Ni4CdZnO8 (space group F-43m) by LDA (remark: doubtful: the cell and its end members may not have kept one structure) → ΔH_mix relative to CdNi2O4 (Fd-3m) and ZnNi2O4 (Fd-3m) 13.64 meV per atom